First-principles data

r2SCAN predicts that Fe2ErGe2 [I4/mmm] has a CIE L* of 74, a colour parameter a* of 3, a CIE b* of 6 and a CIELAB chroma of 7.
r2SCAN predicts that cubic YScMgIn [F$\bar{4}$3m] has a CIE L* of 78, a colour parameter a* of 0.00, a CIE b* of 3 and a CIELAB chroma of 3.
r²SCAN+rVV10 gives tetragonal HgGeSb$_2$ [I$\bar{4}$2d] a CIE L* of 72, a colour parameter a* of -1, a CIE b* of -4 and a CIELAB chroma of 4.
r2SCAN gives Mg2Pd2Al [C2/c] a CIE L* of 86, a colour parameter a* of 0.00, a CIE b* of 7 and a CIELAB chroma of 7.
r²SCAN+rVV10 predicts that NbSeS [P-3m1] has a CIE L* of 64, a colour parameter a* of 1, a CIE b* of -7 and a CIELAB chroma of 7.
r²SCAN+rVV10 gives cubic Cs$_2$PdAt$_6$ [Fm$\bar{3}$m] a CIE L* of 37, a colour parameter a* of 26, a CIE b* of -20 and a CIELAB chroma of 33.
r2SCAN predicts that ScMgPdPt [F-43m] has a CIE L* of 80, a colour parameter a* of 3, a CIE b* of 21 and a CIELAB chroma of 21.
r2SCAN gives orthorhombic Y$_4$AlSn$_3$ [Pmm2] a CIE L* of 72, a colour parameter a* of -1, a CIE b* of -1 and a CIELAB chroma of 1.
r2SCAN predicts that orthorhombic Y$_2$Ru$_2$Al [Cmce] has a CIE L* of 77, a colour parameter a* of 2, a CIE b* of -1 and a CIELAB chroma of 3.
r2SCAN predicts that monoclinic ScCu$_2$Si$_3$ [C2/m] has a CIE L* of 79, a colour parameter a* of 1, a CIE b* of -1 and a CIELAB chroma of 2.
r2SCAN gives hexagonal Nb$_2$CoZn$_3$ [P6$_3$/mmc] a CIE L* of 79, a colour parameter a* of 1, a CIE b* of 2 and a CIELAB chroma of 2.
r2SCAN gives Sr2NiPd3Sn4 [P-4m2] a CIE L* of 82, a colour parameter a* of 0.00, a CIE b* of 10 and a CIELAB chroma of 10.
r2SCAN gives monoclinic SrRhPb [C2/m] a CIE L* of 78, a colour parameter a* of 1, a CIE b* of 9 and a CIELAB chroma of 9.
r2SCAN predicts that rhombohedral Ba$_2$Cu$_{12}$Zn$_5$ [R$\bar{3}$m] has a CIE L* of 87, a colour parameter a* of 3, a CIE b* of 9 and a CIELAB chroma of 9.
r2SCAN gives trigonal Pd$_4$Ag$_3$Bi$_2$ [P$\bar{3}$m1] a CIE L* of 77, a colour parameter a* of 0.00, a CIE b* of 4 and a CIELAB chroma of 4.
r2SCAN gives tetragonal Ac$_2$H$_5$ [I4$_1$/amd] a CIE L* of 56, a colour parameter a* of 3, a CIE b* of 17 and a CIELAB chroma of 17.
r²SCAN+rVV10 gives monoclinic Th$_6$PSe$_3$S$_2$ [C2/m] a CIE L* of 83, a colour parameter a* of -3, a CIE b* of 40 and a CIELAB chroma of 40.
r2SCAN predicts that cubic MgTiAuZn [F$\bar{4}$3m] has a CIE L* of 73, a colour parameter a* of 5, a CIE b* of 3 and a CIELAB chroma of 6.
r2SCAN predicts that triclinic CaYbC$_2$Br [P$\bar{1}$] has a CIE L* of 52, a colour parameter a* of 9, a CIE b* of 15 and a CIELAB chroma of 18.
r²SCAN+rVV10 gives La8As3Se5 [R-3m] a CIE L* of 51, a colour parameter a* of -11, a CIE b* of -9 and a CIELAB chroma of 15.
r²SCAN+rVV10 predicts that orthorhombic Ba$_2$PdS$_3$ [Immm] has a CIE L* of 52, a colour parameter a* of -1, a CIE b* of -2 and a CIELAB chroma of 3.
r2SCAN predicts that Ca4PdN [C2/c] has a CIE L* of 65, a colour parameter a* of 4, a CIE b* of 12 and a CIELAB chroma of 13.
r²SCAN+rVV10 gives monoclinic La$_4$Sb$_2$AsP [P2/m] a CIE L* of 64, a colour parameter a* of 2, a CIE b* of -7 and a CIELAB chroma of 7.
r2SCAN gives tetragonal Sc$_5$Rh$_4$Sn [P4/mmm] a CIE L* of 75, a colour parameter a* of 3, a CIE b* of 11 and a CIELAB chroma of 11.